DFT results

When a single Ir adatom on Cu(110) under 3% of biaxial tension is calculated with transition-state theory on RPBE with r2SCAN+rVV10's prefactor (remark: not checked against measurements; the adatom is metastable, as it's lower once it enters or rearranges the surface), the rate per path of hopping in the second easiest direction (25 °C) is 6e-18 s⁻¹, the rate per path of hopping in the second easiest direction (100 °C) is 5e-12 s⁻¹, the rate per path of hopping in the second easiest direction (250 °C) is 2.9e-05 s⁻¹ and the rate per path of hopping in the second easiest direction (400 °C) is 0.16 s⁻¹.